Computed values

Calculations on Fe$_{2}$GeO$_{5}$ in Cmcm, no. 63 with r2SCAN+U yield an electron mass (along c) of 8.4 m_e, an electron mass (along b) of 9.1 m_e and an electron mass (along a) of 11 m_e. With r2SCAN+U+rVV10, we obtain for Cr$_{3}$SeBr$_{7}$ in P3m1, no. 156 an electron mass (in the ab plane) of 0.94 m_e and an electron mass (along c) of 4.9 m_e. Calculations on NH$_{4}$KI$_{2}$ in I4$_{1}$/amd, no. 141 with DFT (r2SCAN) yield an electron mass (in the ab plane) of 0.36 m_e and an electron mass (along c) of 0.35 m_e. With r2SCAN+U, we obtain for Mn$_{2}$CrTi$_{3}$(PO$_{4}$)$_{6}$ in R3, no. 146 an electron mass (along c) of 16 m_e. With DFT (r2SCAN), we obtain for In$_{4}$SnS$_{8}$ (stannum indium sulfide) in R3m, no. 160 an electron mass (in the ab plane) of 0.16 m_e and an electron mass (along c) of 0.20 m_e. Calculations on CaGeBr in R$\bar{3}$m, no. 166 with r2SCAN+rVV10 yield an electron mass (in the ab plane) of 0.19 m_e and an electron mass (along c) of 19 m_e. With DFT (r2SCAN), we obtain for Ag$_{2}$MgSiS$_{4}$ in I$\bar{4}$2m, no. 121 an electron mass (in the ab plane) of 0.26 m_e and an electron mass (along c) of 0.29 m_e. Calculations on Cs$_{3}$K$_{2}$AuAs$_{2}$ in R$\bar{3}$m, no. 166 with r2SCAN+rVV10 yield an electron mass (in the ab plane) of 0.32 m_e and an electron mass (along c) of 0.24 m_e. Calculations on Na$_{2}$PuF$_{6}$ in Immm, no. 71 with DFT (r2SCAN) yield an electron mass (along a) of 5.1 m_e. With r2SCAN+rVV10, we obtain for NaAg$_{2}$PSe$_{4}$ in I$\bar{4}$2m, no. 121 an electron mass (in the ab plane) of 0.19 m_e and an electron mass (along c) of 0.21 m_e. With r2SCAN+rVV10, we obtain for LiAuThTe$_{3}$ in Cmcm, no. 63 an electron mass (along a) of 0.47 m_e, an electron mass (along b) of 1.5 m_e and an electron mass (along c) of 1.8 m_e. Calculations on Cs$_{3}$Ba$_{4}$(CO$_{3}$)$_{3}$F$_{5}$ in P6$_{3}$mc, no. 186 with DFT (r2SCAN) yield an electron mass (in the ab plane) of 1.4 m_e and an electron mass (along c) of 2.7 m_e. Calculations on BH$_{3}$Se in Pmc2$_{1}$, no. 26 with r2SCAN+rVV10 yield an electron mass (along a) of 0.62 m_e, an electron mass (along b) of 0.69 m_e and an electron mass (along c) of 0.78 m_e. With r2SCAN+rVV10, we obtain for BiScCl6 in C2 an electron mass (at 2° from c) of 12 m_e, an electron mass (at 2° from the normal to the bc plane) of 16 m_e and an electron mass (along b) of 36 m_e. Calculations on TlPbTeI in R3m with r2SCAN+rVV10 yield an electron mass (in the ab plane) of 0.36 m_e and an electron mass (along c) of 0.84 m_e. With DFT (r2SCAN), we obtain for Ag$_{6}$ClF$_{7}$ in R3, no. 146 an electron mass (in the ab plane) of 2.7 m_e.